First-principles data

At the r2SCAN+rVV10 level, the point defect Co$_{\mathrm{Mo}}$ in molybdenum(VI) oxide-II (space group P2$_{1}$/m, no. 11) (1 out of 8) shows a total spin magnetic moment of the cell of 3 μ_B and a highest spin magnetic moment among all atomic sites of 1.012 μ_B.
According to rMS-RPBEl, a neutral Se-on-Te antisite (site 3 of 3) in Pt4S2Se3Te3 (space group Pm) (24-atom cell, from the pure elements) (remark: doubtful: it includes the strain energy of another functional's geometry) has an E$_{f}$ of 0.09 eV.
At the DFT-PBEsol level, the neutral point defect Sn$_{\mathrm{Ge}}$ (site 4 of 5) in Sn$_{2}$Ge$_{5}$Se$_{2}$Te$_{5}$ (space group Cm, no. 8) (42-atom simulation cell, with respect to the elemental phases) shows an E$_{f}$ of -0.26 eV.
According to DFT (LDA), the point defect Cd$_{\mathrm{In}}$ in MgInAlTe$_{4}$ (space group I$\bar{4}$, no. 82) (1 out of 5) (remark: doubtful: it includes the strain energy of another functional's geometry) has a substitution energy E$_{sub}$ of 0.72 eV.
According to DFT (r2SCAN), O substituting for N (next to 3 Nb and 3 Ti) in Ti2Nb2CN3 (space group C2/m) (8.33% O) has an a of 10.20 Å, a cell length b of 3.075 Å, a lattice parameter c of 5.366 Å, a doped-site bond distance d$_{avg}$, averaged over the 6 nearest neighbours of 2.289 Å and a ΔV/V (per-atom volumes) of 0.298 %.
According to optB88-vdW, a (100)-oriented surface of calcium orthostannate (space group Pbam, no. 55) (8.6 Å thick layer) has an E$_{vac}$ − E$_{CBM}$ of 3.94 eV.
At the hybrid DFT (HSE06) level, the point defect Ba$_{\mathrm{Sr}}$ (5-fold site) in Sr$_{5}$O$_{4}$ (space group I4/m, no. 87) (1 out of 20) (remark: doubtful: it includes the strain energy of another functional's geometry) shows a substitution energy E$_{sub}$ of 0.49 eV.
Measurements on bulk SnS (orthorhombic, Pnma) find a smallest direct gap of 1.3 eV (approximate). According to hybrid DFT (HSE06), a (001)-oriented surface of tin(II) sulfide (space group P4/nmm, no. 129) (11.5 Å thick layer) has a calculated minimum direct band gap of 1.494 eV.
According to DFT-PBEsol, a (100)-oriented surface of Ti$_{2}$Ni$_{2}$Sn (space group P4$_{2}$/mnm, no. 136) (10.1 Å thick layer) has a density of states N(E) averaged over approximately E$_{F}$ ± 0.2 eV of 0.803 states/eV per atom.
At the hybrid DFT (HSE06) level, a (100)-oriented surface of Co$_{3}$Pt (space group I4/mmm, no. 139) (7.2 Å thick layer) (remark: doubtful: the cells may be in different spin or electronic states, so their differences needn't come from the stated change) shows a magnetic moment per atom of 1.62 Bohr magnetons per atom.
At the PET-OMat-S (machine-learned potential) level, La$_{3}$Bi$_{2}$Se (space group P$\bar{3}$m1, no. 164) shows a bulk elastic modulus of 53 GPa.
At the WC level, Mg4Zn4TeSSe6 (space group Cm) shows a calculated band gap of 1.44 eV.
According to DFT (LDA), full-Heusler MnCo$_{2}$Al has a density of states N(E) averaged over approximately E$_{F}$ ± 0.4 eV of 0.771 states/eV per atom, a spin polarization ratio near the Fermi energy of 71.22 % and a highest spin magnetic moment among all atomic sites of 2.501 μ_B.
According to rVV10, NbFeSe$_{2}$ (space group P2$_{1}$/c, no. 14) has a density of states N(E) averaged over approximately E$_{F}$ ± 0.4 eV of 0.572 states/eV per atom, a spin polarization ratio near the Fermi energy of -18.53 %, a G$_{H}$ of 20.55 GPa, a Young's modulus (Voigt–Reuss–Hill average) of 53.56 GPa, a highest spin magnetic moment among all atomic sites of 2.007 μ_B and a Voigt-Reuss-Hill Poisson ratio ν$_{VRH}$ of 0.303.
According to DFT (r2SCAN), a neutral O interstitial in AgSO4 (space group P-1) (36-atom cell) has a maximum atomic displacement in the host lattice of 0.760 Å.
At the DFT (r2SCAN) level, Pb substituting for Ga (site 1 of 2) in In3GaAs4 (space group Cm) (1 in 6) (remark: doubtful) shows a total spin magnetic moment of the cell of 0.375 μ_B and a highest spin magnetic moment among all atomic sites of 0.053 μ_B.
According to hybrid DFT (HSE06), a (11$\bar{2}$0)-oriented surface of TlCdAsBr$_{6}$ (space group P312, no. 149) (10.4 Å thick layer) has a calculated minimum direct band gap of 3.973 eV.
According to HSE03, a (010)-oriented surface of ordered Rb$_{0.2}$Na$_{0.8}$I (space group C2/m, no. 12) (9.3 Å thick layer) has a calculated band gap of 4.01 eV.
At the DFT-PBEsol level, a (11$\bar{2}$0)-oriented surface of BaSbAsO$_{6}$ (space group P312, no. 149) (5.1 Å thick layer) shows an E$_{vac}$ − E$_{CBM}$ of 4.49 eV.
According to WC, Ca$_{3}$PClI$_{2}$ (space group P4/mmm, no. 123) has a mean atomic volume of 30.4 Å³ per atom.
According to MS1, a (110)-oriented surface of YNpSb$_{2}$ (space group P4/mmm, no. 123) (6.1 Å thick layer) has a calculated band gap of 0.00 eV.
At the hybrid DFT (HSE06) level, Mg$_{4}$Au$_{3}$As (space group R$\bar{3}$m, no. 166) (remark: doubtful: it includes the strain energy of another functional's geometry) shows a formation energy from the elements of -0.50 eV/atom.
According to r2SCAN+rVV10, the (001) surface of CoNi4 (space group I4/m) (5.2 Å film) has a magnetic moment per atom of 1.01 Bohr magnetons per atom.
According to rVV10, Ta3Te5Se (space group Cm) has a mean atomic volume of 26.9 Å³ per atom.